hydroxylated α-cristobalite SiO2(101) (single silanols, 4.9 OH/nm²), Sb atom (in I2Sb; bonded to 2 I, and to O of the surface) of the adsorbed product of the step O-H* + SbI3 → O-SbI2* + HI, adsorbed at an areal density of 0.61/nm²
functional: HSE06 ΔSCF on r2SCAN+rVV10 geometries
remark: not checked against measurements; the product may have lower forms; less sure, as electrons probably drifted into a level that the hole pulls down
Sb 3d5/2 chemical shift referenced to the antimony atom bonded to 3 I in the free SbI3 molecule: -0.31 eV